Calculated properties

We ran r2SCAN with spin–orbit coupling on holes in Na3RhCl6 (P-31c) (remark: The holes are so heavy that they may hop rather than move in bands, which the calculation assumes) and found that its Seebeck coefficient at 900 K (doping 1e+18 per cm³) is 831 μV/K, its Seebeck coefficient at 900 K (doping 1e+19 per cm³) is 632 μV/K, its Seebeck coefficient at 900 K (doping 1e+20 per cm³) is 434 μV/K and its Seebeck coefficient at 900 K (doping 1e+21 per cm³) is 234 μV/K.